We ran Meep, on r2SCAN+U on NiPtO₂ (#166) and found that its wire-grid extinction ratio at 365 nm is 17.3 dB and its wire-grid transmittance at 365 nm is 67 %.
We ran r²SCAN on Mg₅PdSi (#123) and found that its magnetic moment is 0.0 μB per atom.
We ran r²SCAN on Mn₂Fe₃Ni₃ (#160) and found that its magnetic moment is 2.4 μB per atom.
We ran r²SCAN on ScZrTi (#187) and found that its volume is 21 Å³ per atom.
We ran r2SCAN+rVV10 on antimonselite (Sb₂Se₃) and found that its density is 5.74 g/cm³, its energy above competing phases is -51 meV/atom and its cohesive energy is 3.03 eV/atom. When Sb2Se3 (Pnma) is measured, the density is 5.81 g/cm³ (orthorhombic, 298 K) and the cohesive energy is 2.82 eV per atom (heats of formation).
When PbMo₄Re₂Se₂S₆ (#2) is calculated with r²SCAN, the bulk modulus is 76 GPa.
When TmTa₄B₁₀ (#65) is calculated with r2SCAN with the coupling to phonons, the Sommerfeld coefficient γ in r2SCAN is 11.91 mJ/(mol K²).
When As₂Te₃ (#12) is calculated with HSE06+D3, the computed band gap is 0.6 eV. When it is measured, the band gap is 1.0 eV (298 K).
When SrAg₄Bi₂ (#166) is calculated with optB86b-vdW, the density is 9.20 g/cm³, the energy above competing phases is 68 meV/atom and the states at Fermi level is 0.18 per eV per atom.
We ran r²SCAN on Zr₂ON₂ (#73) and found that its magnetic moment is 0.0 μB per atom.
We ran r2SCAN, from the Fermi surface on PdP (#194) and found that its mean plasma frequency is 6.35 eV.
When the (114) facet of CsZn₂P₂ (#139) is calculated with r²SCAN, the work function is 3.5 eV.
When PtSn₃S₈ (#164) is calculated with HSE06+D3, the computed least direct gap is 2.19 eV, the density is 5.42 g/cm³ and the energy above competing phases is 5 meV/atom.
When the (010) facet of Tl₂PdSe₂ (#36) is calculated with r2SCAN+rVV10, the work function is 4.0 eV.
We ran r²SCAN on the (211) surface of HfZrRu2 (Fm-3m) and found that its work function is 3.4 eV.
When LaGa₃O₆ (#15) is calculated with HSE06, the volume is 12 Å³ per atom.